First-principles data

DFT-r2SCAN predicts that InGaZnO4 (R3m) doped with tungsten to 4.9×10²⁰ atoms/cm³ (4% of the gallium sites) (crystal with Ga and Zn in separate layers, periodic array of neutral dopants, at the undoped r2SCAN lattice, site symmetry 3m, no spin-orbit coupling) (remark: the same calculation in HSE06 missed its lab check; another form is close in energy, and other methods may prefer it) has a rigid-band blue shift of the absorption edge of the undoped host at the same electron density of 0.794 eV, a rigid-band electron optical effective mass of the undoped host at equal carrier density of 0.354 m0 and a bare plasma frequency ωp of the pristine host under rigid-band n-type doping to the same carrier density of 1.38 eV.

optB88-vdW//rev-vdW-DF2 predicts that the reaction H2* + Cl* → HCl* + H* on Si-terminated C54-TiSi2(111) precovered with 10.3 Cl per nm² (1.36 nm² cell) (remark: the same calculation in rev-vdW-DF2 missed its lab check on clean surfaces' barriers; the layer has a lower arrangement that the search missed; the barrier may be far too high, as the path may not begin at the reactant's lowest pose; the surface itself rearranges; may include a further rebuilding of the surface; a lower path, on which other bonds change too, may exist) has an ETS(covered) − ETS(clean), both relative to the gas phase of 1.05 eV.

PBEsol on HSE06 geometries gives the point defect Cd_{Hf} in m-HfO2 (charge -1, spin 1/2, about C1 symmetry, nucleus: O with 2 Hf at 2.08 to 2.13 Å, 1 O at 2.39 Å and 1 Cd at 2.46 Å, with the most spin) (remark: this charge is never the stable one) a ¹⁷O A_iso of -22.7 MHz, a ¹⁷O dipolar hyperfine coupling T (A∥ = a_iso + 2T) of -80.0 MHz, a ¹⁷O quadrupole coupling constant of -9.10 MHz and a net spin within the atom's Voronoi cell of 0.524 electrons.

HISS predicts that Zn on Si's site in zinc-blende SiGe [F-43m] (an ordered alloy, net spin 1 μB at charge -1 and 0 μB at charge -2) (remark: from an extrapolated curve; such values missed their lab check) has a structural relaxation energy of the q = -1 state from the atomic positions of the q = -2 state of 0.16 eV and a dimensionless Huang–Rhys coupling constant S for the defect relaxing in charge state -1 from its charge -2 geometry of 8.2.

PBEsol on r2SCAN geometries gives Mo migration by the interstitial mechanism in HfB2 [P6/mmm] (remark: not checked against measurements) an energy cost of the true interstitial over the most stable form, where it replaces a host atom on its site of 0.97 eV.

optB86b-vdW on r2SCAN geometries gives molybdenum diffusion via vacancies in Ni3Si [Pm-3m, #221] (on Ni's site, paired with a vacancy of Ni) (remark: the same calculation in r2SCAN missed its lab check; an upper bound) a diffusion activation energy at constant vacancy concentration of 0.71 eV.

r2SCAN+rVV10 predicts that EtOH adsorbed on α-cristobalite SiO2(101) with 4.9 Cl per nm² (coverage 0.61 per nm², intact) (remark: not checked against measurements) has an adsorption energy, negative when adsorption is favourable of -0.47 eV.

HSE06 + one-dimensional multiphonon theory gives interstitial H in 2H-WS2 [P63/mmc] (net spin 1 μB at charge 0 and 0 μB at charge -1) (remark: such values missed their lab check badly, and real capture can be far faster) a direct multiphonon-emission cross section for conduction-band electron capture at 300 K, q = 0 of 1.1e-15 cm², a direct multiphonon-emission cross section for conduction-band electron capture at 150 K, q = 0 of 3.6e-16 cm², a direct multiphonon-emission cross section for conduction-band electron capture at 450 K, q = 0 of 1.8e-15 cm², a direct multiphonon electron capture coefficient at 300 K for the defect in charge state 0 of 1.8e-08 cm³/s and an apparent activation energy for thermally activated electron capture, from σn(T) near 300 K, capture at charge 0 of 0.04 eV.

rev-vdW-DF2 with HSE06 band edges gives the point defect Ni_{Al} in AlAs8Ga7 [F-43m, #216] (an ordered alloy, with the pure elements as reservoirs) (remark: not checked against measurements) a defect formation energy at mid-gap of 1.76 eV and a favoured charge state with the Fermi energy at the middle of the band gap of -1 e.

LAK on r2SCAN geometries predicts that an O atom (bonded to 2 In and 1 Zn at 1.95 to 2.13 Å) in amorphous In-Zn mixed oxide with a molar In-to-Zn ratio of 1:2 (defect-free, quenched sample 4) (remark: such values missed their lab check; a learned potential made the glass) has a ¹⁷O quadrupole coupling constant (C_Q) of 2.85 MHz.

DLPNO-CCSD(T)/CBS//B3LYP-D4 plus ωB97M-V/SMD solvation gives aqueous-phase scission of the silicon–oxygen bond in Si(OH)F2-OSiH3 (a molecular model for SiO2) by HF (2 further explicit waters, etchant at 1 mol/L, associative path) (remark: this method missed its lab check) a Gibbs free energy of the reactant complex relative to the separated reactants at 25 °C of 22.5 kJ mol⁻¹, a first transition-state free energy with respect to infinitely separated reactants (silicon–fluorine bond formation and hydrogen transfer, 25 °C) of 47.7 kJ mol⁻¹, a Gibbs free energy at 25 °C of adduct intermediate Int1 referenced to the infinitely separated reactants of 28.1 kJ mol⁻¹, a ΔG of the second intermediate vs. separated reactants (adduct, 25 °C) of 33.1 kJ mol⁻¹, a Gibbs energy ΔG of the Si–O bond-breaking transition state TS3 at 25 °C referenced to infinitely separated reactants of 36.5 kJ mol⁻¹ and a relative Gibbs energy of the post-reaction complex (25 °C, separated reactants as zero) of 33.6 kJ mol⁻¹.

r2SCAN on r2SCAN+rVV10 geometries predicts that the reaction B-N + HBr → B-Br + H-N of one molecule with one B-N bond in amorphous SiBCN with 8% H (modelled as Si28B24N54C8H10) (mean over 2 typical bonds) (remark: barely checked against measurements; the glass is a bond-switching model; this glass's gap and easiest reactions may be those of defects; probably about 0.2 eV too low, to judge by coupled cluster on molecules; many such bonds gave no path; the molecule may have easier ways to react; at some sites the attacked bond doesn't fully break) has a saddle-point energy (isolated molecule + pristine glass taken as zero) of 2.74 eV and a barrier to reaction from the molecule's energetically most favourable state beside the bond of 1.63 eV.

r2SCAN ΔSCF on r2SCAN+rVV10 geometries gives a C atom (in C4H10Al; bonded to 3 H and C; C-C 1.54 Å) of reacted AlEt3 (split into C4H10Al (on Al and N) and C2H5 (on Al)) on clean AlN(10-10) surface (coverage 1.08 per nm²) (remark: not checked against measurements; other products may be lower) a shift in carbon 1s binding energy from that of carbon bonded to 3 H and one C in the gas-phase AlEt3 monomer of 0.02 eV, an initial-state part of the C 1s binding-energy shift relative to C bonded to 3 H and C in gas-phase AlEt3 of 1.58 eV and a ΔBE_final(C 1s) vs. C bonded to 3 H and C in gas-phase TEAL of -1.56 eV.

harmonic transition-state theory on r2SCAN+rVV10//rev-vdW-DF2 predicts that the surface step chd* → cyclo[CH2CHCHCHCHCH]* + H* on the Ru(0001) surface carrying 5.9 preadsorbed Cl per nm² (1.02 nm² cell, chd: 1,3-cyclohexadiene) (remark: the same calculation in rev-vdW-DF2 missed its lab check on clean surfaces' barriers; any barrier to entering the layer is left out) has a log10 γ (reaction probability per gas-phase collision with the surface, no blocking by the layer, 300 °C) of 0.0.

r2SCAN ΔSCF on r2SCAN+rVV10 geometries predicts that a C atom (bonded to H and 2 C; one of 5 alike) of intact adsorbed aniline on hydroxyl-covered α-Al2O3(1-102) bearing 4.1 bridging and 4.1 terminal OH per nm² (coverage 0.82 per nm²) (remark: not checked against measurements) has a core-electron binding-energy shift of C 1s relative to C bonded to H and 2 C in aniline vapour, averaged over 5 such atoms of -0.22 eV, an initial-state part of the C 1s shift (relative to C bonded to H and 2 C in gaseous aniline, a mean over 5 such atoms) of 0.68 eV and a final-state (screening) part of the C 1s shift (relative to C bonded to H and 2 C in gaseous aniline, a mean over 5 such atoms) of -0.90 eV.

DFT-r2SCAN gives an O atom (bonded to 3 Ga; 3.40 Å from the defect) at an O vacancy (charge 0; the missing O was bonded to 3 Ga; nearest metals Ga at 1.4 Å, Ga at 1.7 Å, Ga at 2.1 Å, Ga at 3.1 Å and Ga at 3.6 Å) in amorphous In-Ga mixed oxide with a molar In-to-Ga ratio of 1:5 (remark: not checked against measurements; a learned potential made the glass; with the core hole its sign may differ) an initial-state chemical shift of the O 1s binding energy from its mean in the defect-free film of 0.19 eV and a defect-induced initial-state shift in the O 1s binding energy of the same atom of 0.12 eV.

r2SCAN+rVV10//rev-vdW-DF2 gives the reaction Rh(MeCp)(chd)* → Rh(chd)* + (MeCp)* on Rh(111) precovered with 7.6 O per nm² (1.57 nm² cell, chd: 1,3-cyclohexadiene) (remark: the same calculation in rev-vdW-DF2 missed its lab check on clean surfaces' barriers; includes a transfer of charge that depends on the cell, and is probably overstated; the layer has a lower arrangement that the search missed; the energy of spin polarization is rev-vdW-DF2's; the search may have missed a lower arrangement of the layer; the slab's lower magnetic state isn't used) an activation barrier relative to the adsorbed reactant of 1.00 eV.

TASK on r2SCAN geometries gives 4H-SiC (P63mc) with Ti on 2.78% of the C sites (1.3×10²¹ cm⁻³) (periodic array of neutral dopants, site beside 4 Si (quasi-cubic), at the undoped r2SCAN lattice, site symmetry m, no spin-orbit coupling) (remark: not checked against measurements) a theoretical band center of the second-lowest in-gap dopant band relative to E_VBM of 1.40 eV, a theoretical lowest energy of the second-lowest impurity band in the forbidden gap, measured from the valence-band maximum of 1.28 eV, a theoretical upper edge of the second-lowest in-gap impurity band relative to the VBM of 1.51 eV, an occupancy of the second-lowest band of impurity states in the forbidden gap of 100 %, a fraction of the second-lowest impurity band in the gap localized on Ti of 47 % and a percentage of the second-lowest in-gap impurity band on the neighbors of Ti of 22 %.

r2SCAN with semicore states predicts that an O atom (bonded to 2 In and 2 Zn at 1.94 to 2.27 Å) in amorphous 2:1:3 indium-gallium-zinc oxide (defect-free, quenched sample 4) (remark: such values missed their lab check; a learned potential made the glass; the sign means little, as η is near 1) has a ¹⁷O quadrupole coupling constant (C_Q) of -2.49 MHz.

DFT (LDA) predicts that t-phase Hf0.5Zr0.5O2 (space group P42/nmc) with 12.5 cation% Sc and 6.25 cation% Mo (stress-free, one quasi-random Hf13Zr13Sc4Mo2O64 cell) (remark: not checked against measurements) has a mean optical dielectric constant of 5.55.

ωB97M-V/C-PCM//B3LYP-D4 predicts that oxidation in aqueous solution of the Si-Si bond in SiF-Si at a corner atom of a ten-silicon-atom cage capped with H, mimicking a (111) face, by H2O2 together with HF (3 further explicit waters, etchant at 1 mol/L, its parts already together, multistep oxidation) (remark: this method missed its lab check; the change with temperature is unreliable) has a log10 of the Eyring rate constant per bond (s⁻¹) at 80 °C and 1 M preassociated etchant of -3.5.

DFT-r2SCAN predicts that the point defect Au_{Ga} in GaP has a Bader charge of the Au atom in charge state 0 of -0.16 e, a Bader charge of the Au atom in charge state -1 of -0.22 e and a Bader charge of the Au atom in charge state -2 of -0.28 e.

B3LYP-D4/C-PCM predicts that SiF3-NHSiH3 (silicon nitride cluster model) + HF in water at the first intermediate of Si-N cleavage (4 further explicit waters, etchant at 1 mol/L, associative path; at this point: adduct) has a length of the Si–N bond to the leaving group of 1.730 Å.

optB88-vdW//rev-vdW-DF2 predicts that the surface reaction Ru(CO)4_ads → Ru(CO)3_ads + CO_ads at the Al/Ru-terminated (110) surface of RuAl (remark: the same calculation in rev-vdW-DF2 missed its lab check; a bond is so stretched that an adsorbate may be little more than its pieces; a ligand is bound by another atom than usual; the barrier may be far too high, as the path may not begin at the reactant's lowest pose; it probably has a faster way to split; the saddle is mainly another motion than the bond's breaking; further bonds break past the saddle) has an activation barrier relative to the adsorbed reactant of 0.48 eV.

LC-ωPBE-D3(BJ)/SMD//B3LYP-D4 predicts that the aqueous oxidation of the Si-Si bond of SiH2-SiH2 in the ring SiH2(SiH2)4 (a cluster model of amorphous silicon) by H2O2 (3 further explicit waters, etchant at 1 mol/L, multistep oxidation) (remark: this method missed its lab check; in ωB97M-V/SMD it lies below a neighboring minimum, so is no barrier from that side) has a free energy of activation from the separated reactants to the first transition state at 25 °C (Si–O bond formation with 2 hydrogen transfers) of 99.4 kJ mol⁻¹.

HSE06-D3(BJ)//r2SCAN+rVV10 gives the ligand transfer F* + SiBr4 → Br* + SiFBr3, which hands Br to a top Al atom (originally bonded to 5 F) on α-AlF3(01-12) at the pentacoordinated surface site (1.92 nm² cell) (remark: r2SCAN+rVV10 missed its lab check on barriers) an energy barrier from the adsorbed state of 0.25 eV, a transition-state energy vs. reactants at infinite separation of -0.41 eV and a reverse barrier (from the adsorbed state) of 0.12 eV.

PW6B95-D3(BJ)//ωB97X-D3(BJ) (ωB97X-V for some structures) gives the reactant complex (RC) of the protolysis ReCl5(g) + HCOOH(g) → Re(HCOO)Cl4(g) + HCl(g) (triplet) (remark: not checked against measurements; strong spin-orbit coupling is left out) an enthalpy minus the summed enthalpies of the isolated reactants, all at 298 K of -67.3 kJ mol⁻¹.

DFT-r2SCAN gives Mg at the Σ5 (310)[001] symmetric tilt grain boundary of Al (fcc) (substituting for Al, 3.96 solute atoms per nm²) a smallest distance between an magnesium atom and any aluminum atom of 2.91 Å and a change in grain boundary normal expansion with respect to the clean boundary of 0.05 Å.

r2SCAN+rVV10 predicts that a neutral N atom on Sb's site in clean InSb(110) surface (1.80 nm² cell) (remark: this method missed its lab check) has a segregation energy from the sixth atomic layer to the top atomic layer, negative if favourable of -0.19 eV, a ΔE_seg(L6→L2), negative for favourable segregation of -0.36 eV, a segregation energy from the 6th to the 3rd atomic layer, negative if favorable of 0.08 eV and a segregation energy from layer 6 to layer 4, negative if favorable of -0.06 eV.

PBEsol on r2SCAN+rVV10 geometries gives the 8-formula-unit perovskite SrHfO3 cell containing 1 Zn and 2 Nb in place of Hf atoms (lowest arrangement found, stress-free, space group P-1, pseudocubic axes a ≤ b ≤ c) (remark: not checked against measurements) an average strontium Born charge along a of 2.53 e, an avg. Sr Born effective charge (BEC, bb component) of 2.51 e, a Born effective charge along c averaged over all Sr ions of 2.55 e, an average zinc Born charge along a of 2.65 e, an avg. Zn Born effective charge (BEC, bb component) of 2.95 e and a Born effective charge along c averaged over all Zn ions of 2.95 e.

HSE06 + one-dimensional multiphonon theory gives the point defect W_{i} in AsGa (net spin 1 μB at charge +1 and 0 μB at charge 0) (remark: other routes probably dominate; such values missed their lab check badly, and real capture can be far faster) a direct multiphonon-emission cross section for conduction-band electron capture at 300 K, q = +1 of 2e-16 cm², a direct multiphonon-emission cross section for conduction-band electron capture at 150 K, q = +1 of 3e-17 cm², a direct multiphonon-emission cross section for conduction-band electron capture at 450 K, q = +1 of 5.5e-16 cm², a direct multiphonon electron capture coefficient at 300 K for the defect in charge state +1 of 9.5e-09 cm³/s and an apparent activation energy for thermally activated electron capture, from σn(T) near 300 K, capture at charge +1 of 0.07 eV.

DFT-PBEsol gives a single W adatom on monolayer h-BN under 3% of biaxial tension (remark: the same calculation in r2SCAN+rVV10 missed its lab check on metal adatoms; functionals disagree on its spin) an adatom adsorption energy E_ads (gas-phase atom as zero, negative if bound) of -0.430 eV.